First-principles data

Q: What does GAM give for Al2Ga2PSb3 in Pmm2?
A: The enthalpy of formation is 0.08 eV atom⁻¹.

Task: estimate the r²SCAN+D3(BJ) result for Pt2Zr3Se10 in C2/m.
Answer: enthalpy of formation -1.10 eV atom⁻¹

Q: What does SCAN+rVV10 give for Ta2Si3Ge in Amm2 (remark: doubtful: it includes the strain energy of another functional's geometry)?
A: The enthalpy of formation is -0.31 eV atom⁻¹.

Q: What does OFR2 give for ZrTi6Sn4 in R-3m?
A: The enthalpy of formation is -0.43 eV atom⁻¹.

Q: What does DFT (PBEsol) give for BiAuTe in P213?
A: The enthalpy of formation is -0.09 eV atom⁻¹.

Task: estimate the r2SCAN meta-GGA result for Ti4NbGe3 in I4/mcm.
Answer: enthalpy of formation -0.69 eV atom⁻¹

In the lab, CaSiO3 (P-1) shows a formation enthalpy of -378.6 kcal/mol (β (wollastonite), 298 K).
Q: What does SevenNet-0 (machine-learned potential) give for breyite (CaSiO3) in P-1?
A: The enthalpy of formation is -3.05 eV atom⁻¹.

Q: What does DFT-LDA give for Pd2ZrBaSb2 in P-3m1 (remark: doubtful: it includes the strain energy of another functional's geometry)?
A: The enthalpy of formation is -0.90 eV atom⁻¹.

Task: estimate the r²SCAN+D3(BJ) result for AlCu4WTi2 in P21/m (remark: doubtful: it includes the strain energy of another functional's geometry).
Answer: enthalpy of formation -0.03 eV atom⁻¹

In experiments on Ta2Si (I4/mcm), the formation enthalpy is -30 kcal/mol, or -0.434 eV/atom (298 K).
Task: estimate the DFT (PBEsol) result for Ta2Si in Pnma.
Answer: enthalpy of formation -0.57 eV atom⁻¹

Task: estimate the DFT-LDA result for WV2SiGe5 in P1 (remark: doubtful: it includes the strain energy of another functional's geometry).
Answer: enthalpy of formation -0.21 eV atom⁻¹

Q: What does HSE06 hybrid DFT give for TlV3Nb2 in Amm2?
A: The enthalpy of formation is 0.12 eV atom⁻¹.